Calculations on Ag3Co(NH3)2(CN)6 [#15] with r²SCAN+rVV10 yield an energy separation ΔE to the next valence band of 0.00 eV.
With r²SCAN+SOC, we obtain for C24H26O6S2 [#2] a hole-band spin splitting of 0.00 meV, a linear spin-splitting coefficient for holes of 0.00 eV Å, a spin splitting of the conduction band of 0.00 meV and a spin-splitting coefficient α for conduction electrons of 0.00 eV Å.